| compound | space group | system | functional | remark | calculated band gap [eV] |
|---|---|---|---|---|---|
| IrAs₀.₇₅Sb₂.₂₅ | No. 204 | random-alloy phase | HSE06 | - | 0.51 |
| CaMoₓMn₁₋ₓO₃ (x = 0.5) | No. 62 | random-alloy phase | HSE06 | - | 1.03 |
| AgInₓAl₁₋ₓO₂ (x = 0.233) | No. 166 | random-alloy phase | HSE06 | - | 2.50 |
| Zr(O₁₋ₓSₓ)₂ (x = 0.375) | No. 14 | random-alloy phase | HSE06 | The cell didn't keep the structure that is given, since its atoms moved up to 1.4 Å from their sites, so its values are those of a distorted form | 2.54 |
| Zr0.938Ni0.062O2 | P21/c | random alloy | HSE06 | - | 2.46 |
| Na₄Pt₃TiO₈ | No. 12 | - | r²SCAN | - | 1.04 |
| BiSb₃Te₃ | No. 166 | - | r2SCAN+rVV10 | - | 0.00 |
| (YₓSc₁₋ₓ)₂O₃ (x = 0.25) | No. 206 | random-alloy phase | HSE06 | - | 5.75 |
| Ag₀.₃₅Cu₀.₆₅GaTe₂ | I4̄2d | randomly substituted solid solution | HSE06 | - | 1.29 |
| SrGa₃.₆Al₀.₄O₇ | No. 15 | random-alloy phase | HSE06 | - | 4.47 |
| Ba₂SrTeO₆ | No. 148 | - | r²SCAN | - | 4.26 |
| Cu0.25Ag0.75GaTe2 | I-42d | random alloy | HSE06 | - | 1.24 |
| Ge(Se₁₋ₓSₓ)₂ (x = 0.896) | No. 43 | random-alloy phase | HSE06 | - | 3.16 |
| TiₓIr₁₋ₓO₂ (x = 0.75) | No. 61 | random-alloy phase | HSE06 | - | 1.22 |
| HfₓNb₁₋ₓO₂ (x = 0.75) | No. 14 | random-alloy phase | HSE06 | - | 1.53 |
| Cd0.114Zn0.886Se | F-43m | random alloy | HSE06 | - | 2.33 |
| Mo0.5Sn0.5O2 | P42/mnm | random alloy | HSE06 | - | 1.08 |
| GaₓFe₁₋ₓP (x = 0.625) | No. 216 | random-alloy phase | HSE06 | - | 0.92 |
| ScₓIn₁₋ₓNbO₄ (x = 0.9) | No. 13 | random-alloy phase | HSE06 | - | 5.14 |
| Zr₅C₄N | No. 166 | - | r²SCAN | - | 0.00 |
| W₂O₃I₄ | No. 10 | - | r2SCAN+U+rVV10 | - | 0.00 |
| LiₓAg₁₋ₓTaO₃ (x = 0.5) | No. 161 | random-alloy phase | HSE06 | - | 3.92 |
| InTaₓNb₁₋ₓO₄ (x = 0.35) | No. 13 | random-alloy phase | HSE06 | - | 4.91 |
| MgTiₓGe₁₋ₓO₃ (x = 0.875) | No. 148 | random-alloy phase | HSE06 | - | 5.28 |
| HgₓZn₁₋ₓTe (x = 0.629) | No. 216 | random-alloy phase | HSE06 | - | 0.72 |
| Cu₂InAlTe₄ | No. 82 | - | r2SCAN+rVV10 | - | 0.99 |
| Ag₂BiSbS₄ | No. 74 | - | r²SCAN | - | 0.66 |
| CaAl₂.₅Ga₁.₅O₇ | No. 15 | random-alloy phase | HSE06 | - | 5.21 |
| FeₓSc₁₋ₓF₃ (x = 0.75) | No. 167 | random-alloy phase | HSE06 | - | 5.44 |
| Ni₂.₆₆₇Zn₀.₃₃₃V₂O₈ | No. 64 | random-alloy phase | HSE06 | - | 3.93 |
| MoₓCr₁₋ₓSi₂ (x = 0.238) | No. 180 | random-alloy phase | HSE06 | - | 1.19 |
| ZrTi₂Te₆ | No. 162 | - | r2SCAN+rVV10 | - | 0.00 |